Calculations on wurtzite Al$_{0.67}$Sc$_{0.33}$N containing 16.7 at.% lanthanum relative to total cations ((0001) film at -1% biaxial strain, one quasi-random Al24Sc16La8N48 cell, single domain) with GGA-PBEsol (remark: the same calculation in r2SCAN+rVV10 missed its lab check) yield a piezoelectric strain coefficient d$_{33}$,f of a clamped thin film, normal to the film plane of 10.74 pm/V.
With r²SCAN, we obtain for wurtzite GaN containing 8.33 at.% lutetium relative to total cations ((0001) film at -3% biaxial strain, one quasi-random Ga44Lu4N48 cell, single domain) (remark: the same calculation in r2SCAN+rVV10 missed its lab check) a piezoelectric strain coefficient d$_{33}$,f of a clamped thin film, normal to the film plane of 1.09 pm/V.
With LDA, we obtain for wz-AlN:Mg,Ti with 16.7% Mg and 16.7% Ti as percentages of all cation sites ((0001) film at -2% biaxial strain, one quasi-random Al32Mg8Ti8N48 cell, single domain) (remark: the same calculation in r2SCAN+rVV10 missed its lab check) a piezoelectric strain coefficient d$_{33}$,f of a clamped thin film, normal to the film plane of 4.90 pm/V.
Calculations on polar orthorhombic (Pca21) HfO2 with Sr on 3.12% of the cation sites and compensating vacancies on 1.56% of the O sites ((111) film at +2% biaxial strain, one quasi-random Hf31SrO63 cell, single domain, axis 1 the long one and 3 along the polarization as counted from fluorite) with GGA-PBEsol (remark: not checked against measurements) yield a piezoelectric strain coefficient d$_{33}$,f of a clamped thin film, normal to the film plane of -1.06 pm/V.
With r²SCAN, we obtain for Al$_{0.75}$Sc$_{0.25}$N (wurtzite), Zr content 6.25% of cation sites, compensating cation vacancies 2.08% of cation sites ((0001) film at +1% biaxial strain, one quasi-random Al32Sc12Zr3N48 cell, single domain) (remark: the same calculation in r2SCAN+rVV10 missed its lab check) a piezoelectric strain coefficient d$_{33}$,f of a clamped thin film, normal to the film plane of 14.11 pm/V.
Calculations on wurtzite ZnO containing 50 at.% magnesium relative to total cations ((0001) film at +2% biaxial strain, one quasi-random Zn24Mg24O48 cell, single domain) with r²SCAN (remark: the same calculation in r2SCAN+rVV10 missed its lab check) yield a piezoelectric strain coefficient d$_{33}$,f of a clamped thin film, normal to the film plane of 15.24 pm/V.
Calculations on Ce-substituted Pca2₁ ZrO$_{2}$, 6.25% of cation sites ((111) film at -2% biaxial strain, one quasi-random Zr30Ce2O64 cell, single domain, axis 1 the long one and 3 along the polarization as counted from fluorite) with LDA (remark: not checked against measurements) yield a piezoelectric strain coefficient d$_{33}$,f of a clamped thin film, normal to the film plane of -4.00 pm/V.
Calculations on ZrO$_{2}$:Al (Pca2₁, 6.25% cation-site substitution, 1.56% of O sites vacant for charge balance) ((001) film at 0% biaxial strain, one quasi-random Zr30Al2O63 cell, single domain, axis 1 the long one and 3 along the polarization as counted from fluorite) with GGA-PBEsol (remark: not checked against measurements) yield a piezoelectric strain coefficient d$_{33}$,f of a clamped thin film, normal to the film plane of -4.56 pm/V.
Calculations on HfO$_{2}$:Sc (Pca2₁, 6.25% cation-site substitution, 1.56% of O sites vacant for charge balance) ((111) film at 0% biaxial strain, one quasi-random Hf30Sc2O63 cell, single domain, axis 1 the long one and 3 along the polarization as counted from fluorite) with GGA-PBEsol (remark: not checked against measurements) yield a piezoelectric strain coefficient d$_{33}$,f of a clamped thin film, normal to the film plane of -1.29 pm/V.
With LDA, we obtain for HfO$_{2}$:Ca (Pca2₁, 6.25% cation-site substitution, 3.12% of O sites vacant for charge balance) ((001) film at +2% biaxial strain, one quasi-random Hf30Ca2O62 cell, single domain, axis 1 the long one and 3 along the polarization as counted from fluorite) (remark: not checked against measurements) a piezoelectric strain coefficient d$_{33}$,f of a clamped thin film, normal to the film plane of -5.05 pm/V.
With GGA-PBEsol, we obtain for wurtzite Al$_{0.67}$Sc$_{0.33}$N containing 8.33 at.% boron relative to total cations ((0001) film at -2% biaxial strain, one quasi-random Al28Sc16B4N48 cell, single domain) (remark: the same calculation in r2SCAN+rVV10 missed its lab check) a piezoelectric strain coefficient d$_{33}$,f of a clamped thin film, normal to the film plane of 8.17 pm/V.
With r²SCAN, we obtain for wz-AlN:Zn,Hf with 8.33% Zn and 8.33% Hf as percentages of all cation sites ((0001) film at +2% biaxial strain, one quasi-random Al40Zn4Hf4N48 cell, single domain) (remark: the same calculation in r2SCAN+rVV10 missed its lab check) a piezoelectric strain coefficient d$_{33}$,f of a clamped thin film, normal to the film plane of 7.98 pm/V.
Calculations on wurtzite Al$_{0.75}$Sc$_{0.25}$N with oxygen substituted on 6.25% of anion sites and a compensating cation-vacancy concentration of 2.08% of cation sites ((0001) film at -2% biaxial strain, one quasi-random Al35Sc12N45O3 cell, single domain) with r²SCAN (remark: the same calculation in r2SCAN+rVV10 missed its lab check) yield a piezoelectric strain coefficient d$_{33}$,f of a clamped thin film, normal to the film plane of 5.01 pm/V.
Calculations on Al- and Nb-codoped o-Hf$_{0.5}$Zr$_{0.5}$O$_{2}$ (Pca2₁), Al at 12.5% and Nb at 12.5% of the cation sublattice (stress-free, one quasi-random Hf12Zr12Al4Nb4O64 cell, single domain, axis 1 the long one and 3 along the polarization as counted from fluorite) with r²SCAN (remark: not checked against measurements; functionals disagree widely) yield a thin-film piezoelectric coefficient d33,f along c, substrate-clamped of -16.49 pm/V.
With GGA-PBEsol, we obtain for HfO$_{2}$:La (Pca2₁, 12.5% cation-site substitution, 3.12% of O sites vacant for charge balance) ((111) film at 0% biaxial strain, one quasi-random Hf28La4O62 cell, single domain, axis 1 the long one and 3 along the polarization as counted from fluorite) (remark: not checked against measurements) a piezoelectric strain coefficient d$_{33}$,f of a clamped thin film, normal to the film plane of -0.89 pm/V.
Calculations on La–Ti co-doped polar o-phase HfO$_{2}$ (Pca2_1) with La on 12.5% and Ti on 6.25% of cation sites, compensated by vacancies on 3.12% of O sites (stress-free, one quasi-random Hf26La4Ti2O62 cell, single domain, axis 1 the long one and 3 along the polarization as counted from fluorite) with LDA (remark: not checked against measurements; the polar phase is strongly distorted; functionals disagree widely) yield a thin-film piezoelectric coefficient d33,f along c, substrate-clamped of -1.43 pm/V.